Relaxed structures from a DFT study of these cases:
- P on Si's site with added H near the interface of nitrided SiO2 on 4H-SiC(11-20)
- P on Si's site near the interface of nitrided SiO2 on 4H-SiC(11-20)

They can include metastable forms and reference structures, such as a clean host or a free molecule. Learned potentials proposed many of the starting structures, and made any amorphous part.

A periodic cell (C68H5N12O60PSi106, charge +2), relaxed in r2SCAN:
252
Lattice="10.6618 0 0 0 10.0772 0 0.2082 1.0451 27.3764" pbc="T T T"
Si 2.634 0.174 0.59
C 2.726 2.134 0.558
Si 0.951 2.884 0.627
Si 8.017 0.401 0.721
Si 9.952 5.39 0.676
Si 6.196 7.82 0.703
C 6.303 9.692 0.698
Si 6.272 2.857 0.775
Si 4.589 5.29 0.77
Si 0.932 7.846 0.765
N 1.004 9.609 0.85
N 7.856 2.152 0.907
N 0.876 4.646 0.851
N 6.213 4.609 0.896
N 4.623 7.041 0.906
N 10.008 7.139 0.9
C 0.043 2.132 2.131
C 8.934 4.671 2.123
C 3.618 9.663 2.126
Si 0.074 0.243 2.163
Si 5.375 0.268 2.192
C 5.349 2.15 2.243
Si 3.584 2.748 2.193
Si 8.914 2.781 2.167
C 3.583 4.645 2.217
Si 1.82 5.277 2.194
Si 7.166 5.289 2.19
C 1.873 7.158 2.218
C 7.203 7.176 2.152
Si 3.643 7.757 2.2
Si 8.977 7.803 2.175
C 8.961 9.704 2.158
Si 2.719 0.223 3.701
Si 8.069 0.252 3.725
C 2.695 2.122 3.726
C 8.064 2.154 3.749
Si 0.92 2.756 3.712
C 0.934 4.648 3.746
Si 9.821 5.287 3.716
Si 0.955 7.798 3.745
Si 6.296 7.802 3.725
C 0.938 9.69 3.74
C 6.286 9.694 3.728
Si 6.272 2.771 3.754
C 6.284 4.664 3.759
Si 4.494 5.278 3.752
C 4.516 7.179 3.766
C 9.829 7.187 3.75
Si 0.06 0.244 5.272
Si 5.393 0.243 5.261
C 0.051 2.137 5.276
C 5.382 2.138 5.29
Si 3.6 2.755 5.265
Si 8.94 2.765 5.278
C 3.603 4.644 5.291
C 8.938 4.654 5.274
Si 1.826 5.277 5.274
Si 7.164 5.287 5.28
C 1.84 7.174 5.288
C 7.173 7.181 5.281
Si 3.617 7.801 5.279
Si 8.947 7.805 5.276
C 3.614 9.689 5.266
C 8.945 9.692 5.278
C 2.717 2.137 6.824
C 8.048 2.141 6.83
Si 0.941 2.76 6.806
Si 6.272 2.765 6.812
C 0.94 4.649 6.824
C 6.273 4.654 6.83
Si 4.495 5.28 6.814
Si 9.83 5.283 6.804
C 4.502 7.176 6.831
C 9.834 7.177 6.825
Si 0.947 7.801 6.809
Si 6.277 7.803 6.804
C 0.947 9.689 6.828
C 6.277 9.691 6.815
Si 2.721 10.322 6.802
Si 8.055 10.324 6.806
Si 1.827 5.28 8.345
Si 7.166 5.281 8.348
Si 3.607 7.805 8.346
Si 8.947 7.803 8.344
Si 5.386 10.327 8.333
C 5.381 2.142 8.36
C 10.716 2.136 8.362
Si 3.604 2.762 8.355
Si 8.939 2.76 8.354
C 8.938 4.649 8.359
C 3.604 4.651 8.365
C 1.834 7.176 8.356
C 7.172 7.176 8.361
C 3.61 9.693 8.364
C 8.946 9.69 8.36
Si 10.722 10.322 8.357
C 2.714 2.14 9.923
C 8.045 2.138 9.912
Si 0.932 2.756 9.894
Si 6.27 2.76 9.881
C 0.937 4.646 9.897
C 6.271 4.656 9.904
Si 4.496 5.28 9.883
Si 9.822 5.274 9.886
C 4.509 7.179 9.903
C 9.83 7.171 9.898
Si 0.954 7.799 9.878
Si 6.273 7.815 9.86
C 0.949 9.687 9.926
C 6.281 9.692 9.88
Si 2.721 10.323 9.897
Si 8.062 10.324 9.884
C 5.388 2.137 11.432
C 10.707 2.133 11.447
C 8.919 4.646 11.449
C 3.62 4.66 11.442
Si 1.83 5.266 11.413
Si 7.147 5.267 11.431
C 1.856 7.176 11.418
Si 3.625 7.815 11.408
Si 8.982 7.814 11.422
C 8.947 9.694 11.442
Si 5.395 10.318 11.388
Si 8.92 2.744 11.453
Si 3.595 2.759 11.456
C 7.148 7.204 11.455
C 3.614 9.699 11.469
Si 10.729 10.316 11.467
P 6.338 7.802 12.944
C 8.014 2.114 13.044
Si 0.887 2.716 13.012
Si 6.255 2.756 12.973
C 0.927 4.621 12.966
C 6.264 4.651 13.02
Si 4.491 5.271 12.98
Si 9.841 5.282 12.951
C 4.628 7.188 13.02
C 9.89 7.173 12.963
Si 0.995 7.803 12.954
C 6.304 9.626 12.951
Si 2.715 10.337 13.018
Si 8.099 10.296 13.002
C 2.674 2.147 13.066
C 0.963 9.683 13.09
N 2.046 7.101 14.209
N 7.28 7.178 14.212
N 10.573 2.013 14.335
N 5.233 2.124 14.259
N 3.504 4.66 14.339
N 9.02 9.591 14.35
Si 1.856 5.361 14.381
Si 7.239 5.37 14.444
Si 3.581 7.834 14.425
Si 8.946 7.846 14.421
Si 5.373 10.448 14.391
Si 8.985 2.762 14.543
Si 3.654 2.875 14.486
C 8.988 4.678 14.541
C 3.679 9.665 14.532
Si 10.614 10.339 14.581
H 3.157 10.023 15.431
O 6.418 10.129 15.565
O 0.904 5.206 15.712
O 9.57 7.116 15.746
H 8.403 2.283 15.816
O 6.461 5.018 15.814
Si 9.955 5.512 15.927
O 4.118 7.126 15.948
O 3.184 2.558 16.024
H 3.933 6.142 15.963
O 0.461 9.89 16.084
O 4.2 4.731 17.121
Si 6.407 10.009 17.152
Si 5.813 5.034 17.276
Si 3.346 3.361 17.444
O 9.528 5.07 17.413
O 5.091 9.097 17.469
Si 4.666 7.574 17.563
O 7.742 9.299 17.62
Si 0.544 9.985 17.729
O 6.343 1.383 17.785
O 5.876 6.559 17.822
O 0.447 1.467 18.095
O 1.908 3.629 18.083
O 6.471 3.956 18.24
O 1.963 9.411 18.267
O 4.233 2.581 18.547
O 3.409 7.309 18.496
O 10.072 9.173 18.56
Si 5.84 2.55 18.756
Si 0.957 2.684 19.018
Si 9.87 5.036 19.005
Si 8.526 9.28 19.041
O 0.429 6.062 19.319
O 10.318 3.543 19.424
Si 2.73 8.512 19.383
O 7.885 8.019 19.811
O 8.606 5.498 19.907
O 8.264 10.601 19.941
O 3.99 9.274 20.038
O 6.321 2.325 20.249
O 1.826 2.171 20.265
O 1.775 7.916 20.529
Si 0.649 6.783 20.767
Si 8.423 6.86 20.799
Si 7.221 1.196 20.999
O 9.892 7.407 21.241
Si 4.572 9.761 21.482
O 6.156 10.13 21.452
Si 2.356 1.832 21.75
O 3.747 1.025 21.786
O 1.03 5.694 21.896
O 7.447 6.616 22.041
O 8.069 1.95 22.143
O 1.184 0.964 22.458
O 4.301 8.569 22.529
O 2.668 3.159 22.621
O 9.689 4.102 22.642
O 7.006 4.208 22.94
Si 8.334 3.274 23.06
Si 0.183 5.14 23.175
Si 6.83 5.781 23.31
O 5.295 6.295 23.561
Si 4.938 7.873 23.848
O 10.174 6.355 23.969
O 6.39 8.529 24.049
Si 1.025 10.836 24.061
Si 2.33 3.385 24.193
O 1.219 4.538 24.244
O 10.136 10.719 24.424
O 1.914 9.58 24.511
O 8.594 2.791 24.586
O 7.688 5.974 24.676
O 1.657 2.051 24.807
O 8.885 8.256 25.037
O 7.563 10.524 25.007
O 3.617 3.738 25.082
Si 9.096 6.657 25.115
O 4.007 8.219 25.135
Si 8.901 1.327 25.195
Si 7.431 8.934 25.191
Si 2.848 9.171 25.765
Si 4.051 3.994 26.613
O 9.538 6.123 26.578
O 6.907 8.399 26.618
O 3.392 10.49 26.61
O 9.178 1.304 26.782
O 5.602 3.474 26.828
H 0.41 3.615 26.774
O 4.115 5.622 26.84
O 1.884 8.369 26.79
H 5.973 11.085 27.184

A periodic cell (C68H5N12O60PSi106, charge +2), relaxed in HSE06:
252
Lattice="10.6618 0 0 0 10.0772 0 0.2082 1.0451 27.3764" pbc="T T T"
Si 2.629 0.17 0.608
C 2.721 2.13 0.579
Si 0.948 2.881 0.648
Si 8.011 0.403 0.734
Si 9.949 5.387 0.686
Si 6.196 7.815 0.722
C 6.3 9.689 0.717
Si 6.261 2.852 0.796
Si 4.588 5.283 0.792
Si 0.934 7.843 0.782
N 7.844 2.148 0.933
N 0.87 4.641 0.87
N 6.207 4.601 0.919
N 4.628 7.032 0.93
N 10.013 7.133 0.921
N 1.004 9.603 0.873
C 0.037 2.127 2.146
C 8.931 4.667 2.134
C 3.616 9.657 2.141
Si 0.072 0.238 2.178
Si 5.372 0.262 2.207
Si 3.578 2.742 2.207
Si 8.908 2.776 2.182
C 3.578 4.639 2.234
Si 1.815 5.272 2.208
Si 7.163 5.283 2.206
C 1.875 7.152 2.233
C 7.205 7.17 2.168
Si 3.645 7.75 2.215
Si 8.979 7.797 2.188
C 8.96 9.699 2.168
C 5.341 2.144 2.261
Si 2.716 0.217 3.71
Si 8.066 0.247 3.733
C 2.689 2.115 3.738
Si 0.915 2.75 3.721
Si 9.819 5.282 3.723
Si 6.297 7.796 3.734
C 6.285 9.688 3.74
C 8.06 2.149 3.762
Si 6.269 2.765 3.764
C 0.93 4.642 3.758
C 6.281 4.659 3.771
Si 4.492 5.273 3.762
C 4.517 7.173 3.778
C 9.83 7.182 3.762
Si 0.955 7.792 3.754
C 0.936 9.685 3.753
Si 0.057 0.239 5.279
Si 5.391 0.238 5.267
C 0.046 2.131 5.283
C 5.377 2.132 5.297
Si 3.597 2.749 5.269
Si 8.937 2.76 5.285
C 3.601 4.638 5.297
C 8.936 4.649 5.28
Si 1.825 5.272 5.279
Si 7.163 5.282 5.287
C 1.841 7.168 5.296
C 7.175 7.175 5.288
Si 3.617 7.796 5.286
Si 8.947 7.799 5.282
C 3.612 9.684 5.272
C 8.943 9.687 5.286
C 2.713 2.131 6.826
C 8.044 2.135 6.834
Si 0.939 2.756 6.807
Si 6.268 2.76 6.814
C 0.939 4.644 6.827
C 6.271 4.649 6.833
Si 4.494 5.275 6.815
Si 9.83 5.278 6.805
C 4.503 7.171 6.835
C 9.835 7.172 6.828
Si 0.948 7.796 6.812
Si 6.277 7.798 6.806
C 0.945 9.684 6.834
C 6.276 9.685 6.819
Si 2.719 10.317 6.804
Si 8.052 10.32 6.808
Si 1.828 5.276 8.345
Si 7.165 5.276 8.347
Si 3.608 7.799 8.347
Si 8.947 7.796 8.342
Si 5.382 10.323 8.331
C 5.377 2.137 8.358
C 10.712 2.132 8.361
Si 3.601 2.759 8.351
Si 8.938 2.756 8.351
C 3.604 4.647 8.363
C 8.937 4.644 8.359
C 1.835 7.172 8.357
C 7.174 7.17 8.36
C 3.608 9.688 8.362
C 8.945 9.684 8.365
Si 10.72 10.318 8.358
C 2.711 2.135 9.914
C 8.042 2.133 9.908
Si 0.933 2.755 9.885
Si 6.265 2.757 9.875
C 0.938 4.644 9.895
C 6.271 4.651 9.899
Si 4.495 5.277 9.877
Si 9.825 5.268 9.88
C 4.51 7.176 9.898
C 9.833 7.166 9.893
Si 0.958 7.795 9.877
Si 6.27 7.807 9.853
C 0.946 9.683 9.927
C 6.278 9.686 9.879
Si 2.719 10.319 9.89
Si 8.055 10.321 9.876
C 5.383 2.131 11.42
C 10.703 2.132 11.437
Si 8.921 2.747 11.436
Si 3.59 2.76 11.445
C 8.92 4.645 11.442
C 3.622 4.66 11.428
Si 1.835 5.264 11.411
Si 7.143 5.26 11.425
C 1.861 7.174 11.41
C 7.15 7.198 11.446
Si 3.635 7.805 11.414
Si 8.979 7.798 11.406
C 8.955 9.681 11.447
Si 5.378 10.314 11.378
C 3.604 9.692 11.454
Si 10.732 10.319 11.461
Si 9.848 5.268 12.943
C 9.903 7.174 12.942
P 6.326 7.781 12.927
C 6.297 9.613 12.942
Si 8.048 10.315 12.923
C 2.67 2.143 13.037
C 8.009 2.111 13.026
Si 0.9 2.73 12.985
Si 6.239 2.753 12.961
C 0.935 4.629 12.965
C 6.261 4.641 13.003
Si 4.484 5.268 12.978
C 4.627 7.185 13.005
Si 1.027 7.786 12.958
Si 2.718 10.341 12.999
C 0.948 9.675 13.086
N 5.23 2.113 14.24
N 2.064 7.098 14.199
N 7.281 7.152 14.185
N 10.579 2.014 14.308
N 3.501 4.623 14.294
Si 7.214 5.34 14.447
Si 1.892 5.368 14.395
Si 8.94 7.73 14.386
N 8.977 9.581 14.403
Si 5.352 10.441 14.383
Si 8.991 2.763 14.516
Si 3.646 2.868 14.471
C 8.984 4.667 14.529
Si 3.619 7.822 14.487
C 3.661 9.682 14.479
Si 10.701 10.374 14.582
H 8.423 9.851 15.228
H 3.163 10.032 15.393
O 6.405 10.098 15.562
O 0.904 5.191 15.695
O 9.567 7.086 15.731
H 8.424 2.241 15.78
O 6.449 4.983 15.802
Si 9.967 5.478 15.926
O 4.21 7.313 15.892
O 3.158 2.531 15.992
O 0.428 9.916 16.093
O 4.15 4.689 17.104
Si 5.724 5.063 17.239
Si 6.376 10.03 17.174
Si 3.33 3.333 17.423
O 9.534 5.049 17.403
Si 4.623 7.597 17.436
O 5.114 9.129 17.575
O 7.771 9.371 17.577
O 6.37 1.441 17.717
O 5.829 6.577 17.771
Si 0.54 9.99 17.756
O 0.403 1.462 18.119
O 1.89 3.582 18.066
O 6.409 4.001 18.222
O 1.957 9.438 18.275
O 3.394 7.339 18.431
O 4.217 2.526 18.509
O 10.062 9.16 18.546
Si 5.823 2.577 18.712
Si 0.942 2.679 19.029
Si 9.858 5.028 19.001
Si 8.517 9.291 19.022
O 0.417 6.046 19.311
O 10.303 3.539 19.425
Si 2.74 8.498 19.357
O 7.876 8.02 19.765
O 8.592 5.502 19.886
O 8.253 10.597 19.935
O 3.966 9.265 20.057
O 6.315 2.327 20.199
O 1.8 2.182 20.285
O 1.768 7.901 20.492
Si 0.639 6.784 20.747
Si 8.409 6.869 20.765
Si 7.203 1.213 20.974
O 9.878 7.411 21.208
O 6.141 10.154 21.44
Si 4.561 9.771 21.476
O 3.736 1.034 21.783
Si 2.35 1.838 21.759
O 1.009 5.708 21.893
O 7.441 6.631 22.017
O 8.047 1.979 22.114
O 1.182 0.973 22.476
O 4.304 8.597 22.545
O 2.674 3.159 22.633
O 9.676 4.117 22.659
O 6.998 4.232 22.934
Si 8.316 3.287 23.049
Si 0.175 5.154 23.175
Si 6.831 5.806 23.293
O 5.298 6.318 23.555
Si 4.934 7.89 23.853
O 10.184 6.367 23.985
O 6.386 8.536 24.073
Si 1.016 10.851 24.075
Si 2.327 3.393 24.197
O 1.217 4.546 24.233
O 10.128 10.74 24.438
O 1.892 9.594 24.539
O 8.56 2.786 24.571
O 7.694 5.994 24.657
O 1.65 2.066 24.815
O 7.556 10.522 25.032
O 3.602 3.746 25.105
Si 9.097 6.665 25.12
O 3.995 8.232 25.137
O 8.882 8.262 25.06
Si 8.885 1.338 25.199
Si 7.428 8.935 25.21
Si 2.838 9.177 25.776
Si 4.044 3.993 26.632
O 9.533 6.132 26.588
O 6.908 8.402 26.639
O 3.382 10.49 26.63
O 9.16 1.331 26.787
H 0.412 3.616 26.793
O 1.885 8.373 26.809
O 5.592 3.472 26.852
O 4.112 5.617 26.867
H 5.969 11.079 27.203

A periodic cell (C68H5N12O60PSi106, charge +1, net moment 1 μB), relaxed in HSE06:
252
Lattice="10.6618 0 0 0 10.0772 0 0.2082 1.0451 27.3764" pbc="T T T"
Si 2.632 0.173 0.607
C 2.723 2.136 0.577
Si 0.95 2.889 0.649
Si 8.012 0.411 0.734
Si 9.951 5.393 0.69
Si 6.199 7.822 0.723
C 6.301 9.696 0.713
Si 6.264 2.86 0.798
Si 4.59 5.29 0.792
Si 0.936 7.848 0.783
N 7.847 2.157 0.929
N 0.873 4.649 0.869
N 6.21 4.61 0.917
N 4.63 7.041 0.924
N 10.014 7.14 0.918
N 1.005 9.61 0.867
C 0.038 2.135 2.143
C 8.933 4.675 2.134
C 3.618 9.665 2.136
Si 0.074 0.246 2.177
Si 5.374 0.271 2.206
Si 3.58 2.751 2.208
Si 8.91 2.784 2.184
C 3.579 4.648 2.232
Si 1.817 5.28 2.211
Si 7.164 5.292 2.208
C 1.876 7.16 2.232
C 7.207 7.179 2.165
Si 3.647 7.759 2.214
Si 8.981 7.806 2.189
C 8.961 9.708 2.164
C 5.343 2.153 2.259
Si 2.717 0.227 3.709
Si 8.067 0.258 3.734
C 2.69 2.126 3.733
Si 0.915 2.76 3.723
Si 9.821 5.292 3.727
Si 6.298 7.807 3.734
C 0.937 9.695 3.747
C 6.286 9.699 3.734
C 8.061 2.159 3.76
Si 6.27 2.776 3.766
C 0.932 4.653 3.756
C 6.283 4.67 3.77
Si 4.493 5.283 3.764
C 4.518 7.183 3.773
C 9.83 7.193 3.76
Si 0.956 7.803 3.756
Si 0.057 0.251 5.279
Si 5.391 0.251 5.266
C 0.047 2.143 5.279
C 5.378 2.145 5.294
Si 3.597 2.761 5.271
Si 8.937 2.772 5.289
C 3.602 4.651 5.294
C 8.937 4.662 5.279
Si 1.825 5.284 5.282
Si 7.164 5.295 5.291
C 1.84 7.181 5.292
C 7.174 7.188 5.282
Si 3.617 7.808 5.285
Si 8.947 7.811 5.286
C 3.612 9.697 5.265
C 8.943 9.699 5.282
C 2.714 2.146 6.82
C 8.045 2.149 6.832
Si 0.938 2.768 6.81
Si 6.269 2.775 6.817
C 0.94 4.657 6.824
C 6.273 4.664 6.833
Si 4.496 5.289 6.818
Si 9.83 5.292 6.812
C 4.501 7.185 6.826
C 9.833 7.186 6.827
Si 0.946 7.809 6.813
Si 6.275 7.813 6.805
C 0.944 9.697 6.826
C 6.275 9.7 6.81
Si 2.718 10.331 6.802
Si 8.052 10.333 6.812
Si 1.829 5.289 8.348
C 7.168 7.189 8.349
Si 3.605 7.815 8.343
Si 8.941 7.812 8.349
C 3.607 9.705 8.35
Si 5.384 10.339 8.329
C 10.712 2.145 8.355
C 5.38 2.156 8.355
Si 3.603 2.774 8.352
Si 8.938 2.769 8.36
C 3.607 4.662 8.358
C 8.939 4.659 8.359
Si 7.168 5.296 8.355
C 1.831 7.185 8.35
C 8.942 9.699 8.359
Si 10.717 10.33 8.358
C 8.044 2.147 9.91
C 2.712 2.153 9.904
Si 0.932 2.765 9.889
Si 6.272 2.786 9.877
C 0.941 4.654 9.89
C 6.282 4.678 9.905
Si 4.502 5.296 9.878
Si 9.825 5.281 9.892
C 4.504 7.194 9.884
C 9.816 7.178 9.897
Si 0.938 7.807 9.872
Si 6.267 7.828 9.853
C 0.942 9.696 9.913
C 6.277 9.708 9.866
Si 2.714 10.337 9.883
Si 8.057 10.333 9.889
C 10.709 2.135 11.432
C 5.387 2.182 11.411
Si 3.595 2.785 11.439
C 8.929 4.65 11.447
C 3.635 4.68 11.424
Si 1.841 5.277 11.409
Si 7.158 5.285 11.45
C 1.833 7.183 11.389
C 7.148 7.217 11.438
Si 3.598 7.828 11.388
Si 8.973 7.816 11.437
C 3.607 9.718 11.428
C 8.944 9.696 11.442
Si 5.379 10.369 11.359
Si 8.924 2.746 11.456
Si 10.725 10.316 11.465
P 6.191 7.91 12.796
C 4.545 7.214 12.946
Si 1.007 7.786 12.949
C 6.276 9.711 12.893
C 8.03 2.112 13.045
C 2.681 2.155 13.02
Si 0.906 2.722 12.99
Si 6.268 2.772 12.971
C 0.954 4.627 12.956
C 6.307 4.682 13.041
Si 4.514 5.293 12.974
Si 9.866 5.268 12.953
C 9.882 7.158 12.959
Si 2.71 10.35 12.975
Si 8.101 10.281 13.015
C 0.963 9.673 13.063
N 5.239 2.13 14.236
N 2.051 7.09 14.192
N 10.606 1.99 14.302
N 3.536 4.633 14.281
Si 1.926 5.356 14.378
N 9.046 9.558 14.358
Si 5.341 10.458 14.359
Si 9.036 2.738 14.536
Si 3.66 2.877 14.451
Si 7.315 5.274 14.546
Si 3.592 7.841 14.454
Si 9.086 7.801 14.507
C 3.649 9.697 14.453
C 9.071 4.634 14.557
Si 10.637 10.328 14.564
N 7.513 7.03 14.658
H 6.917 7.446 15.366
H 3.142 10.052 15.36
O 6.349 10.05 15.546
O 1.015 5.087 15.712
O 9.931 7.113 15.738
H 8.461 2.242 15.803
O 6.464 4.797 15.827
Si 10.096 5.478 15.923
O 4.239 7.334 15.85
O 3.159 2.534 15.97
O 0.481 9.905 16.074
O 4.147 4.676 17.127
Si 6.391 10.018 17.144
Si 5.73 5.012 17.239
Si 3.328 3.31 17.405
O 9.596 5.058 17.394
Si 4.642 7.588 17.402
O 5.135 9.113 17.593
O 7.758 9.329 17.581
O 6.399 1.431 17.7
O 5.861 6.557 17.681
Si 0.55 9.956 17.718
O 0.418 1.42 18.134
O 1.898 3.553 18.073
O 6.381 3.996 18.295
O 1.961 9.397 18.271
O 3.432 7.313 18.419
O 4.214 2.475 18.477
O 10.069 9.136 18.53
Si 5.816 2.539 18.704
Si 0.95 2.644 19.024
Si 9.894 5.007 18.988
Si 8.526 9.267 19.002
O 0.46 6.007 19.326
Si 2.76 8.469 19.338
O 10.313 3.512 19.421
O 7.901 7.999 19.772
O 8.628 5.484 19.878
O 8.26 10.567 19.933
O 3.975 9.246 20.055
O 6.286 2.266 20.198
O 1.81 2.167 20.293
O 1.807 7.866 20.493
Si 0.672 6.757 20.75
Si 8.441 6.847 20.758
Si 7.205 1.176 20.964
O 9.91 7.383 21.212
Si 4.568 9.746 21.472
O 6.152 10.117 21.459
O 3.744 1.008 21.793
Si 2.362 1.819 21.759
O 1.036 5.691 21.91
O 7.471 6.609 22.014
O 8.047 1.963 22.098
O 1.19 0.962 22.484
O 4.305 8.575 22.547
O 2.69 3.138 22.64
O 9.68 4.106 22.648
O 7.004 4.216 22.929
Si 8.321 3.269 23.03
Si 0.182 5.135 23.174
Si 6.846 5.792 23.284
O 5.314 6.305 23.551
Si 4.941 7.876 23.853
O 10.195 6.347 23.991
O 6.391 8.524 24.075
Si 1.031 10.837 24.08
Si 2.337 3.376 24.2
O 1.211 4.513 24.237
O 10.144 10.728 24.45
O 1.906 9.577 24.538
O 8.571 2.772 24.554
O 7.703 5.977 24.655
O 1.672 2.045 24.825
O 7.569 10.511 25.022
O 3.607 3.749 25.106
Si 9.103 6.652 25.12
O 4.005 8.22 25.141
O 8.887 8.248 25.052
Si 8.894 1.331 25.196
Si 7.436 8.926 25.209
Si 2.85 9.169 25.781
Si 4.047 3.999 26.634
O 9.536 6.13 26.591
O 6.917 8.405 26.64
O 3.388 10.487 26.629
O 9.159 1.338 26.784
H 0.417 3.624 26.791
O 1.889 8.372 26.811
O 5.596 3.48 26.85
O 4.116 5.623 26.864
H 5.971 11.086 27.198
